Computed values

SnSi3 (P3m1), at 1.5 GPa by PET-OMat-S (machine-learned potential) → volume per atom 23 Å^3/atom